First-principles data

An O atom (bonded to 1 In and 2 Ga; 3.07 Å from the defect) at an O vacancy (charge 0; the missing O was bonded to 1 In, 1 Ga and 1 Zn; nearest metals Ga at 1.4 Å, Zn at 1.8 Å, In at 2.2 Å, Zn at 3.0 Å and In at 3.5 Å) in reduced-density amorphous InGaZnO4 (ρ = 5.24 g cm⁻³) was studied in DFT (r2SCAN) (remark: not checked against measurements; a learned potential made the glass; with the core hole its sign may differ), where its initial-state O 1s binding-energy shift (relative to its element's mean in the defect-free film) equals 0.10 eV and its initial-state O 1s binding-energy shift (relative to the same atom without the defect) equals 0.03 eV.
Within DFT (r2SCAN), interstitial F in IrO2 in P42/mnm (most stable site, F next to 2 Ir and 6 O, F taken from F2 gas) (remark: not checked against measurements) is found to have a solution energy (without zero-point energy) of 1.88 eV and a solution energy (with zero-point energy) of 1.93 eV.
Within DFT-PBEsol, Si-doped monoclinic (P21/c) HfO2 with 6.25% of the cation sites substituted, the dopants filling adjacent cation planes in turn, normal to the polar phase's c axis (stress-free, Hf30Si2O64 cell) is found to have a mean static permittivity (at fixed strain) of 18.8, a lowest principal static permittivity (at fixed strain) of 15.8, a middle principal static permittivity (at fixed strain) of 18.8 and a highest principal static permittivity (at fixed strain) of 21.8.
Within harmonic transition-state theory on r2SCAN+rVV10//rev-vdW-DF2, the reaction BC* → B* + C* on Al-terminated θ-CuAl2(001) (remark: the same calculation in rev-vdW-DF2 missed its lab check on barriers; the saddle has no imaginary mode on a rigid slab; the barrier may be too low, as DFT didn't follow the whole path) is found to have a log10 of the forward rate constant in s⁻¹ (200 °C) of -6.6, a log10 of the forward rate constant in s⁻¹ (300 °C) of -3.2, a log10 of the forward rate constant in s⁻¹ (400 °C) of -0.8 and a log10 of the backward rate constant in s⁻¹ (300 °C, per site at unit coverages) of 3.9.
Within PBE0-D3(BJ)/SMD//B3LYP-D4, the aqueous cleavage of the Ge-Si bond of Ge(SiH3)(OH)2-SiH3 (a cluster model of SiGe) by water (3 further explicit waters, in pure water, associative path) (remark: this method missed its lab check; the change with temperature is unreliable; ωB97M-V's barriers for Ge and SiGe are far above those from measured etch rates) is found to have a log10 of the Eyring rate per bond in s⁻¹ (80 °C, in pure water) of -11.0 and a log10 of the Eyring rate per bond in s⁻¹ (160 °C, in pure water) of -8.2.
Within r2SCAN+rVV10, Mo(CO)6 on α-cristobalite SiO2(101) with 4.9 single silanols per nm² (coverage 0.61 per nm², intact) is found to have a deformation energy of the surface of 0.02 eV, a deformation energy of the adsorbate of 0.01 eV, an interaction energy of the deformed adsorbate and surface of -0.59 eV and a nonlocal dispersion term of the adsorption energy of -0.37 eV.
a single gas-phase pair of neutral As and Ru atoms (lowest electronic state found, relative to the separate atoms) was studied in scalar-relativistic CCSD(T) (remark: not checked against measurements), where its interaction energy (0.45 Å apart) equals 3062.5 eV, its interaction energy (0.5 Å apart) equals 2196.5 eV, its interaction energy (0.6 Å apart) equals 1160.1 eV, its interaction energy (0.7 Å apart) equals 666.9 eV, its interaction energy (0.8 Å apart) equals 408.4 eV and its interaction energy (0.9 Å apart) equals 257.2 eV.
Within DD-PBE0 on HSE06 geometries, a Ga vacancy paired with a P vacancy in 3C-GaP (charge +1, spin 1/2, about Cs symmetry, nucleus: Ga with 4 P at 2.31 to 2.41 Å, 4.48 Å from the atom with the most spin, mean of 2 alike) is found to have a net spin on the atom (in its Voronoi cell) of -0.001 electrons.
Within r2SCAN+rVV10, the removal of one surface atom as Ni(g) on initially bare Ni(111), after adsorbing 9.6 S per nm² (0.62 nm² cell) (remark: not checked against measurements; a rebuilt layer, which a real surface needn't reach; an upper bound; its electronic state is in doubt) is found to have a removal energy (at the easiest site found, with any ligands taken from the surface) of 5.05 eV.
an MFM capacitor at 0 V (ferroelectric: tetragonal P4mm PbTiO3 (001), both electrodes: Pt (001)) (17 cation planes thick, ending in PbO, fcc Pt strained to fit the film, abrupt single-domain model, with Ca in place of all the outermost cations at its top interface, polarized toward the top interface) was studied in PBEsol with a finer k-mesh on r2SCAN+rVV10 geometries (remark: the same calculation in HSE06 missed its lab check; carriers spilled into the film in r2SCAN+rVV10, so barriers and fields reflect a pinned band edge, not the interface), where its electron barrier (interface that the polarization points away from) equals 0.90 eV, its electron barrier (interface that the polarization points toward) equals -0.26 eV, its hole barrier (interface that the polarization points away from) equals 0.70 eV and its hole barrier (interface that the polarization points toward) equals 1.86 eV.
the Σ3 (112)[1-10] symmetric tilt grain boundary (coherent twin) in bcc Mo was studied in DFT (r2SCAN), where its shortest Mo-Mo distance equals 2.69 Å.
loss of hydrogen to the surface, cyclo[C(CH2CH3)(SiH2)CHCHCHCH]* → cyclo[C(CH2CH3)(SiH)CHCHCHCH]* + H*, on Ru/Si-terminated CsCl-type RuSi(110) was studied in harmonic transition-state theory on r2SCAN+rVV10//rev-vdW-DF2 (remark: the same calculation in rev-vdW-DF2 missed its lab check on barriers), where its log10 of the forward rate constant in s⁻¹ (200 °C) equals 7.8, its log10 of the forward rate constant in s⁻¹ (300 °C) equals 8.8, its log10 of the forward rate constant in s⁻¹ (400 °C) equals 9.5 and its log10 of the backward rate constant in s⁻¹ (300 °C, per site at unit coverages) equals 9.8.
An O atom (neighbours Ga at 1.86 Å (which has 4 O), Ga at 1.90 Å (4 O), In at 2.18 Å (5 O); 2.46 Å from the defect) at an O vacancy (charge 0; the missing O was bonded to 3 In; nearest metals In at 1.6 Å, In at 2.0 Å, In at 2.2 Å, Ga at 3.0 Å and Zn at 3.2 Å) in amorphous In-Ga-Zn oxide (In:Ga:Zn = 4:2:3) was studied in DFT (r2SCAN) (remark: such values missed their lab check; a learned potential made the glass), where its quadrupole coupling C_Q of ¹⁷O equals 4.42 MHz and its field-gradient asymmetry η equals 0.41.
Within DFT (r2SCAN), nitrogen substituting for oxygen in amorphous Ga2O3 (at an O site originally bonded to Ga at 1.90 Å, Ga at 1.90 Å, Ga at 1.98 Å) (remark: a learned potential made the glass; not checked against measurements, and a related check on crystals missed; one site in one model) is found to have a reaction energy of filling the O vacancy (negative if favourable) (from ½N2, charge 0 when empty and -1 when filled, Fermi level at the conduction band minimum) of -1.25 eV and a reaction energy of filling the O vacancy (negative if favourable) (from ½N2, charge +2 when empty and -1 when filled, Fermi level at the conduction band minimum) of -1.93 eV.
Within optB88-vdW//rev-vdW-DF2, WOI adsorbed on the W(110) surface (remark: the same calculation in rev-vdW-DF2 missed its lab check) is found to have an adsorption energy (negative if bound) of -6.82 eV and a formation energy (against W(s), HI(g), H2O(g) and H2(g)) of -3.02 eV.
Within harmonic transition-state theory on rev-vdW-DF2, the surface reaction CHCHO_ads → C2H2_ads + O_ads on single-crystal Pt(111) (remark: this method missed its lab check on barriers) is found to have a log10 of the forward rate constant in s⁻¹ (200 °C) of -4.8, a log10 of the forward rate constant in s⁻¹ (300 °C) of -1.8, a log10 of the forward rate constant in s⁻¹ (400 °C) of 0.4 and a log10 of the backward rate constant in s⁻¹ (300 °C, per site at unit coverages) of 1.6.
polar orthorhombic Pca2₁ HfO2 with Sr on an Hf site paired with a vacant O site at the 180° domain wall on (010) (with the tetragonal pattern reversed and the polar layers in register, which is locally Pbca, charge 0, defect at (0, 0, 0) and (0.25, -0.25, -0.25) of the non-polar parent's cell, 3-fold O site, one defect per 53 Å² of wall, wall moving with oxygen crossing the cation plane) was studied in LDA on r2SCAN+rVV10 geometries (remark: not checked against measurements; the defect partly reverses its neighbours; the defect changes its form as the wall passes; a layer can be half reversed, so the wall's places are only nominal; the defect's form is only metastable; a lower path may be missing; a lower form on the path isn't counted; a well on the path isn't counted), where its barrier for the wall to step through the defect (easier direction) equals 0.827 eV and its barrier for the wall to step through the defect (harder direction) equals 1.368 eV.
atomic C adlayer on Al/Ir-terminated IrAl(110) (1.02 nm² cell) was studied in optB88-vdW//rev-vdW-DF2 (remark: not checked against measurements; the surface itself rearranges; at best metastable in rev-vdW-DF2), where its mean formation energy per adsorbate (7.8 per nm², against CH4(g) and H2(g)) equals 3.03 eV.
the gas-phase dissociation SbH2(OiPr) → SbH2 + OiPr was studied in CCSD(T)//ωB97X-D3(BJ) (remark: not checked against measurements), where its bond dissociation energy at 0 K equals 2.86 eV.
wurtzite GaN doped with 8.33% Lu on the cation sites ((0001) film at +1% biaxial strain, one quasi-random Ga44Lu4N48 cell, uniform polarization reversal through the layered hexagonal structure) was studied in r2SCAN+rVV10, where its volume per cation site (at the transition state) equals 22.70 Å³, its c/a ratio (at the transition state) equals 1.523 and its calculated band gap (at the transition state) equals 2.09 eV.
Zn at the (10-11)[1-210] symmetric tilt boundary in hexagonal close-packed Ru (substituting for Ru, 1.52 solute atoms per nm²) was studied in r2SCAN + Landauer transport (remark: this method missed its lab check on pure metals' clean boundaries; may not be converged), where its specific resistance added to the clean boundary's equals 0.178 fΩ m², its specific resistance equals 0.462 fΩ m², its mean electron reflection probability equals 42.9 % and its Landauer conductance per area equals 0.9280 ×10¹⁵ S/m².
Within r2SCAN+rVV10, the band of the antisymmetric Hf-O stretch of O bonded to three Hf (mixed with the skeletal bend at Hf bonded to seven O; one mode per cell) at the reacting site after the step HfCl4 → HfCl3* + Cl* on bare monoclinic HfO2(-111) (1.3 nm² cell) (remark: the product may have lower forms) is found to have a mean length of the stretching bonds of 1.950 Å, a Cartesian force constant between the bond's two atoms (along the bond) of 16.4 eV/Å² and a share of the named motion in the band of 54 %.
Within harmonic transition-state theory on RPBE//rev-vdW-DF2, the surface reaction CH3C(CH)CH2_ads → CH3C(CH)CH_ads + H_ads on NiAl(110), Al/Ni termination is found to have a log10 of the forward rate constant in s⁻¹ (200 °C) of 7.4, a log10 of the forward rate constant in s⁻¹ (300 °C) of 8.4, a log10 of the forward rate constant in s⁻¹ (400 °C) of 9.2 and a log10 of the backward rate constant in s⁻¹ (300 °C, per site at unit coverages) of 8.5.
Within DFT-PBEsol, polar orthorhombic (Pca21) Hf0.5Zr0.5O2 with Ba on 3.12% of the cation sites and compensating vacancies on 1.56% of the O sites ((001) film at -3% biaxial strain, one quasi-random Zr16Hf15BaO63 cell, single domain, axis 1 the long one and 3 along the polarization as counted from fluorite) (remark: not checked against measurements; functionals disagree widely) is found to have a piezoelectric constant d33,f of a clamped film (along its normal) of -1.63 pm/V.